DFT results

Calculations on KNa2Bi (Fm-3m) with PBE0 yield an electronic band gap at the PBE0 level of 1.05 eV.